DFT results

r2SCAN+rVV10 gives Ta2NbPb (No. 129) a calculated density of 13.25 g cm⁻³, a cohesive energy of the solid of 6.53 eV per atom and a total density of states (TDOS) at E_F of 0.90 per eV per atom. r2SCAN meta-GGA gives YbRhGe (No. 62) a calculated density of 10.49 g cm⁻³, an energy above the convex hull of competing phases of -10 meV per atom, a cohesive energy of the solid of 4.70 eV per atom and a total density of states (TDOS) at E_F of 1.06 per eV per atom. r2SCAN meta-GGA gives Tl2CuAlF6 (No. 225) a calculated density of 7.25 g cm⁻³, an energy above the convex hull of competing phases of 86 meV per atom and a cohesive energy of the solid of 4.24 eV per atom. r2SCAN meta-GGA predicts that FePt7O16 (P-1) has a calculated density of 10.83 g cm⁻³ and a cohesive energy of the solid of 4.44 eV per atom. r2SCAN meta-GGA gives Li2NiO3 (No. 12) a calculated density of 4.24 g cm⁻³, an energy above the convex hull of competing phases of -81 meV per atom and a cohesive energy of the solid of 4.39 eV per atom. r2SCAN meta-GGA predicts that La2OsSiAs (C2/m) has a calculated density of 8.09 g cm⁻³, an energy above the convex hull of competing phases of 198 meV per atom, a cohesive energy of the solid of 5.67 eV per atom and a total density of states (TDOS) at E_F of 0.52 per eV per atom. r2SCAN meta-GGA predicts that NdMg2Ni (No. 63) has a calculated density of 4.83 g cm⁻³, an energy above the convex hull of competing phases of 0 meV per atom and a total density of states (TDOS) at E_F of 0.60 per eV per atom. r2SCAN+rVV10 predicts that AgCl (P63/mmc) has a calculated density of 5.66 g cm⁻³, an energy above the convex hull of competing phases of 9 meV per atom and a cohesive energy of the solid of 2.91 eV per atom. When AgCl (Fm-3m) is measured, the cohesive energy is 533.3 kJ/mol (298 K). When AgCl (halite type, Fm-3m) is measured, the density is 5.55 g/cm³ (X-ray density). DFT (PBE) predicts that PaOS (No. 129) has a calculated density of 9.41 g cm⁻³, an energy above the convex hull of competing phases of -74 meV per atom, a cohesive energy of the solid of 7.05 eV per atom and a total density of states (TDOS) at E_F of 1.14 per eV per atom. As measured, it has a density of 9.44 g/cm³ (X-ray). r2SCAN meta-GGA gives Hf4CS (No. 194) a calculated density of 11.85 g cm⁻³, an energy above the convex hull of competing phases of 80 meV per atom and a total density of states (TDOS) at E_F of 0.51 per eV per atom. r2SCAN meta-GGA predicts that BaCN2 (No. 58) has a calculated density of 3.80 g cm⁻³, an energy above the convex hull of competing phases of -442 meV per atom and a cohesive energy of the solid of 5.75 eV per atom. Experiment gives BaCN2 (orthorhombic, Pn21a or Pnma) a density of 3.11 g/cm³ (single crystal, X-ray density, X-ray diffraction). r2SCAN meta-GGA predicts that ZnP2H4 (No. 122) has a calculated density of 1.90 g cm⁻³, an energy above the convex hull of competing phases of -7 meV per atom and a cohesive energy of the solid of 2.66 eV per atom. r2SCAN meta-GGA gives PdAsTe (No. 198) a calculated density of 7.94 g cm⁻³, an energy above the convex hull of competing phases of 33 meV per atom, a cohesive energy of the solid of 3.39 eV per atom and a total density of states (TDOS) at E_F of 0.50 per eV per atom. r2SCAN meta-GGA gives Pt3Ga2Ge5 (No. 139) a calculated density of 10.36 g cm⁻³, an energy above the convex hull of competing phases of 146 meV per atom, a cohesive energy of the solid of 4.46 eV per atom and a total density of states (TDOS) at E_F of 0.33 per eV per atom. r2SCAN+rVV10 gives Tl2CdCl4 (P21/m) a calculated density of 5.25 g cm⁻³, an energy above the convex hull of competing phases of 76 meV per atom and a cohesive energy of the solid of 2.87 eV per atom. rev-vdW-DF2 gives Tl2SrXeSe2 (R-3m) a calculated density of 5.65 g cm⁻³.